DFT results

amorphous oxide of In and Zn in the atomic ratio 1:2, Zn atom (bonded to 4 O; 2.37 Å from the defect) at interstitial H (charge -1; as H on metal; nearest metals Zn at 1.6 Å, In at 1.8 Å, Zn at 2.4 Å, Zn at 2.9 Å and Zn at 3.1 Å) by DFT (r2SCAN) (remark: not checked against measurements; a learned potential made the glass; usually not the lowest form at this charge; without the cell's charged background, about 0.2 eV higher per unit of positive charge; with the core hole its sign may differ) → Zn 1s XPS binding energy shift (initial-state approximation) referenced to the mean of all Zn sites in the defect-free film 0.01 eV, ΔE_B(Zn 1s, initial state) with respect to the same site in the defect-free cell 0.00 eV